DFT results

Within r2SCAN, Ni₄YZn in F4̄3m, No. 216 (remark: metallic, and in good metals electrons carry most of the heat) is found to have a K/μ of 2.64, a longitudinal elastic wave velocity (v_l) of 5.31 km/s, a shear sound velocity of 2.66 km/s, an average sound velocity of 2.99 km/s, a Debye temperature of 375 K and a κ_min of 1.0 W/m·K.
Ag₂Ga₆Zn in C2/m, No. 12 was studied in r2SCAN, where its unscreened Drude plasma frequency ħω_p equals 6.29 eV, its smallest eigenvalue of the unscreened plasma frequency tensor equals 5.21 eV, its first (lowest) plasmon energy equals 12.68 eV, its plasmonic figure of merit −ε′/ε″ at 633 nm equals 0.85, its solar absorptance of an opaque sample equals 20 % and its visible light transmittance of a 10 nm film equals 11 %.
TlCm₃O₆ in Cmc2₁, No. 36 was studied in HSE06, where its computed band gap E_g equals 1.9 eV.
Within r2SCAN, BaPd₂S₄Sn in I4̄2m, No. 121 is found to have a ⟨ε_2^inter⟩ (800–2500 nm) of 12.
BeRu₃U₂ in R3̄m, No. 166 was studied in r2SCAN, where its average volume per atom equals 16 A^3/atom.
Cl₄CsNiRb in P2₁/m, No. 11 was studied in r²SCAN+U+rVV10, where its main component V_zz of the EFG tensor at Cs equals 3.34 ×10²¹ V/m², its Cs-site field-gradient asymmetry parameter equals 0.01, its Cs quadrupolar coupling magnitude equals 0.277 MHz, its highest pure quadrupole resonance frequency of cesium equals 0.059 MHz, its main component V_zz of the EFG tensor at Rb equals -2.72 ×10²¹ V/m² and its Rb-site field-gradient asymmetry parameter equals 0.96.
AsSb₂Se₃Y₆ in C2/m, No. 12 was studied in r²SCAN+rVV10, where its width of the photon-energy range with hyperbolic dispersion equals 0.00 eV and its ⟨ε_2^inter⟩ (800–2500 nm) equals 6.4.
Ca2CuAg3 in Fmmm was studied in r2SCAN, where its DOS at the Fermi level equals 0.36 per eV per atom.
Within r2SCAN, Ba₃Eu₃NaO₂₀Si₆ in Ama2, No. 40 is found to have a modulus of rigidity of 44.3 GPa, a modulus of elasticity of 114 GPa, a Poisson ratio (ν) of 0.29, a crystal density of 4.65 g/cm³, a bulk modulus of 90.7 GPa and a universal elastic anisotropy index of 0.07.
Within r2SCAN, Ba₂Cu₃O₅ in Cmmm, No. 65 is found to have a m_e* of 4.00 m_0.
Ti9S2 in I41/amd was studied in r2SCAN, where its Ti 3d contribution to N(E_F) in states per eV per Ti atom equals 0.83 and its S 3p contribution to N(E_F) in states per eV per S atom equals 0.045.
BCoCr in Fmmm, No. 69 was studied in r2SCAN, where its μ_0M_s equals 0.43 T and its Fermi-level spin polarization equals 29 %.